Q: What does PBEsol ΔSCF on r2SCAN+rVV10 geometries give for an N atom (in C8H19MoN2O; bonded to C and Mo; accepting an H bond from O) of the adsorbed product of the step O-Mo(NtBu)2(NMe2)* + H2O → O-Mo(NtBu)2(OH)* + HNMe2 (earlier: Mo(NtBu)2(NMe2)2 binds at O-H and loses NMe2 as HNMe2) on SiO₂(101) (α-cristobalite, single SiOH: 4.9 nm⁻²) (coverage 0.61 per nm²) (remark: not checked against measurements; the product may have lower forms)?
A: The core-level N 1s binding-energy shift (relative to N bonded to C and Mo in gaseous Mo(NtBu)2(NMe2)2) is 0.81 eV.

Q: What does r2SCAN ΔSCF on r2SCAN+rVV10 geometries give for an N atom (in C6H18HfN3; bonded to 2 H and Hf; accepting an H bond from N) of the adsorbed product of the step N-Hf(NEtMe)3* + NH3 → N-Hf(NH2)(NEtMe)2* + HNEtMe (earlier: Hf(NEtMe)4 binds at N-H and loses NEtMe as HNEtMe) on β-Si₃N₄(0001) termination carrying 6.0 NH₂ + 6.0 NH per nm² (coverage 0.67 per nm²) (remark: not checked against measurements; the product may have lower forms)?
A: The N 1s core-level shift with respect to N bound to 3 H atoms in gaseous NH₃ is -4.29 eV, the initial-state component of the N 1s binding energy shift with respect to N coordinated by 3 H atoms in gaseous NH₃ is -1.63 eV and the N 1s final-state shift (screening part only) vs. N bonded to 3 H in NH₃(g) is -2.66 eV.

Q: What does RPBE ΔSCF on r2SCAN+rVV10 geometries give for an N atom (bonded to H, 2 C and Zr) of intact adsorbed Zr(NMe2)4 on Ru(0001), with a full layer of H in fcc hollows (coverage 0.99 per nm²) (remark: not checked against measurements; partly dissociated, with a bond stretched by over 18%; a bond of the surface opens)?
A: The shift in nitrogen 1s binding energy from that of nitrogen bonded to 2 C and Zr in gaseous tetrakis(dimethylamino)zirconium, after addition of the adsorbate-free surface's work function is 1.26 eV.

Q: What does RPBE ΔSCF on r2SCAN+rVV10 geometries give for an N atom (bonded to 2 C and Zr; one of 2 alike) of intact adsorbed Zr(NMe2)4 on Mo(110), with half a layer of O in threefold hollows (2×1) (coverage 0.89 per nm²) (remark: not checked against measurements; partly dissociated, with a bond stretched by over 18%; the hole is probably overscreened in this small cell)?
A: The shift in nitrogen 1s binding energy from that of nitrogen bonded to 2 C and Zr in gaseous tetrakis(dimethylamino)zirconium, after addition of the adsorbate-free surface's work function is 0.13 eV.

Task: estimate the PBEsol ΔSCF on r2SCAN geometries result for an Al antisite on the N site (Al_N) in wurtzite AlN (charge -2, atom: N with 4 Al at 1.83 to 1.94 Å, 3.3 Å from the defect) (remark: such values missed their lab check).
Answer: N 1s core-level shift relative to the perfect crystal -1.26 eV

Q: What does PBEsol ΔSCF on r2SCAN+rVV10 geometries give for an N atom (in C4H12HfN2; bonded to 2 C and Hf) of the adsorbed product of the step O-H* + O-Hf(NMe2)3* → (O)2Hf(NMe2)2* + HNMe2 (earlier: Hf(NMe2)4 binds at O-H and loses NMe2 as HNMe2) on hydroxyl-covered monoclinic HfO₂(1̄11) with OH densities of 2.3 nm⁻² (terminal) and 2.3 nm⁻² (bridging) (coverage 0.76 per nm²) (remark: not checked against measurements; the product may have lower forms)?
A: The N 1s binding energy shift relative to N bonded to 2 C and one Hf in gas-phase TDMAH is -0.36 eV.

Q: What does r2SCAN ΔSCF on r2SCAN+rVV10 geometries give for an N atom (in C8H25MoN4; bonded to H, 2 C and Mo; donating an H bond to O) of reacted Mo(NMe2)4 (turned into C8H25MoN4 (with H from the slab, on O)) on Al₂O₃ (amorphous, 7.2 surface OH per nm²) (coverage 0.90 per nm²) (remark: not checked against measurements; one small patch, and a learned potential made the glass; the surface is metastable, as it has a lower form; other products may be lower)?
A: The core-level N 1s binding-energy shift (relative to N bonded to 2 C and Mo in gaseous Mo(NMe2)4) is 1.86 eV, the initial-state part of the N 1s shift (relative to N bonded to 2 C and Mo in gaseous Mo(NMe2)4) is 2.06 eV and the final-state (screening) part of the N 1s shift (relative to N bonded to 2 C and Mo in gaseous Mo(NMe2)4) is -0.20 eV.

Q: What does r2SCAN ΔSCF give for the Bi–N complex (Bi_Si–N_Si) in diamond cubic Si in Fd3̄m (charge 0, atom: N with 3 Si at 1.84 Å, part of the defect) (remark: such values missed their lab check; one k-point can split like atoms by about 0.3 eV)?
A: The N 1s core-level binding energy shift relative to substitutional N on the Si site in charge state -1 is 0.40 eV, the initial-state contribution to the N 1s core-level shift relative to substitutional N on the Si site in charge state -1 is 0.39 eV and the final-state contribution to the N 1s core-level shift relative to N on the Si site in charge state -1 is 0.01 eV.

Q: What does HSE06 ΔSCF on r2SCAN+rVV10 geometries give for an N atom (bonded to 2 H and C, and to Ge of the surface) of intact adsorbed aniline on bare (100)-oriented germanium surface with asymmetric dimers in a primitive (2×2) pattern (coverage 0.78 per nm²) (remark: not checked against measurements)?
A: The N 1s core-level shift (CLS) referenced to N bonded to 2 H and C in a free aniline molecule is 0.61 eV.

Q: What does HSE06 ΔSCF give for an N atom (bonded to 3 Si at 1.73 to 1.77 Å; 3.2 Å from the defect's centre; 5.2 Å into the amorphous Si3N4 from the interface) at a Si dangling bond (backed by three N) (charge -1; 5.4 Å into the amorphous Si3N4 from the interface) in a stack of SiO2 on Si3N4 (model 2) (remark: atoms' shifts narrowly missed their lab check; one small model of the interface; the defect has rebonded away from its first site)?
A: The ΔBE(N 1s) vs. the interior mean of defect-free amorphous Si₃N₄ is 0.17 eV.

Task: estimate the PBEsol ΔSCF on r2SCAN+rVV10 geometries result for an N atom (in C10H30N5Ta; bonded to 2 C and Ta; one of 3 alike) of reacted Ta(NMe2)5 (split into C8H24N4Ta (on Ga and O) and C2H6N (on Ga)) on pristine surface of amorphous InGaZnO₄ (coverage 0.86 per nm²) (remark: not checked against measurements; one small patch, and a learned potential made the glass; other products may be lower).
Answer: core-level N 1s binding-energy shift (relative to N bonded to 2 C and Ta in gaseous Ta(NMe2)5, the mean over its unlike such atoms) 0.90 eV

Task: estimate the r2SCAN ΔSCF result for the P–vacancy complex (P_N–V_N) in wurtzite GaN in P6₃mc (charge +3, atom: N with 4 Ga at 1.88 to 2.03 Å, 3.2 Å from the defect) (remark: such values missed their lab check).
Answer: N 1s core-level shift relative to the perfect crystal 1.29 eV, initial-state term of ΔEB(N 1s) (defective minus perfect crystal) 1.43 eV and screening contribution to the N 1s binding-energy shift with respect to the pristine crystal -0.14 eV